Calculated properties

Crystal  Symmetry  Case  Theory  Work function Φ [eV]
hafnium cobalt silicide (Hf2CoSi2)  C2/m  (010) facet, 5.8 Å thin film  r²SCAN  4.3
AuCu2Zn  I4/mmm  (100) surface, 5.6 Å film  PBEsol  4.7
Y4Ag3Zn  P4/mmm  (110) surface, 10.1 Å film  HSE06  3.4
Nb2Ru  P-3m1  (11-20) surface, 4.5 Å film  PBEsol  4.4
LaHfRh2 intermetallic  P4/mmm  (110) facet, 4.6 Å thin film  PBEsol  3.3
La2IrPd intermetallic  P21/m  (010) facet, 6.5 Å thin film  N12  2.8
cobalt platinum nickel silicide (CoPt2Ni2Si4)  P3m1  (11-20) facet, 7.8 Å thin film  LDA  5.2
VMoSi  P-62m  (10-10) surface, 17.2 Å film  PBEsol  4.7